DFT results

Formula & Space group & System & Functional & Remark & Result \\
\hline
Cu$_3$Si (tricopper silicide) & - & (0001)-oriented film, ~8 Å thick, outermost Cu replaced by Au & HSE06 & - & density of states within about 0.2 eV of the Fermi level 0.275 states/eV per atom \\
Ti-Ta-Mo compound TiTa$_2$Mo$_3$ & P4/mmm & neutral molybdenum-site vacancy (next to 8 Ta), 24 atoms per supercell, pure elements as reference & r2SCAN & - & formation energy 3.3 eV \\
VMoNbS$_6$ (vanadium molybdenum niobium sulfide) & - & neutral sulfur-site vacancy (next to 2 Mo and 1 V) in a sheet, supercell size: 27 atoms & HSE06 & - & electron affinity 5.8 eV \\
ScHf$_5$N$_5$ (scandium hafnium nitride) & P$\bar{1}$ & phosphorus-on-nitrogen substitution (site 2 of 3), 1/15 substitution & r2SCAN & - & lattice constant a 4.583 Å; lattice constant b 5.583 Å; lattice constant c 6.454 Å; mean distance from the doped site to its 6 nearest neighbours 2.420 Å; change in volume per atom 3.288 % \\
NbPo$_2$H & R3m & - & rVV10 & - & lowest optical phonon at the zone centre (negative if imaginary) 73.92 cm⁻¹ \\
SiSbTe3 & R-3, #148 & - & LMBJ & - & hole mass (harmonic mean over directions) 0.429 m_e \\
CaLaPTe & R3m & (11$\bar{2}$0) surface plane, film 15.1 angstroms in thickness & r2SCAN+SOC & doubtful: it includes the strain energy of another functional's geometry & surface energy 0.9 J/m2 \\
ScAgV$_2$O$_7$ (scandium silver vanadium oxide) & C2 & niobium-on-vanadium substitution, 1/6 substitution & DD-RSH-CAM & - & calculated widest gap near the Fermi level 5.172 eV; calculated gap between filled and empty levels 5.172 eV \\
LaTaN$_2$O & Pbcm & (010) surface plane, film 5.6 angstroms in thickness & HSE06 & - & mean distance to the nearest neighbour 2.032 Å; distance between the film's outermost nuclei 4.965 Å; shortest distance between two atoms 1.863 Å \\
CdZn2STeSe & Cm & - & r2SCAN & - & volume 25 Å³/atom \\
Fe-Ag-Pt-Ni compound Fe$_5$AgPt$_3$Ni & Pmm2 & - & r2SCAN & - & net magnetic moment 1.7 μB/atom \\
BaCa2Mg & P4/mmm & Zn substituting for Mg, 1 in 8 & r2SCAN & - & lattice constant a 3.970 Å; lattice constant c 10.60 Å; mean distance from the doped site to its 8 nearest neighbours 3.306 Å; change in volume per atom -1.426 % \\
Ag$_4$TeSe$_5$ & I4/m & (110) surface plane, film 12.3 angstroms in thickness & HSE06 & - & density of states within about 0.2 eV of the Fermi level 0.419 states/eV per atom \\
TiMo$_2$TaSi$_4$ (titanium molybdenum tantalum silicide) & Pmm2 & tungsten-on-molybdenum substitution (next to 2 Mo, 6 Si and 4 Ta), 1/8 substitution & PBEsol & - & substitution energy 0.4 eV \\
Mg-Ir-Pd compound Mg$_5$IrPd$_4$ & P4/mmm & nickel-on-iridium substitution, 1/4 substitution & HSE06 & - & density of states within about 0.4 eV of the Fermi level 0.230 states/eV per atom \\
Li4ZrTiO6 & C2 & - & PBEsol & - & volume 9 Å³/atom \\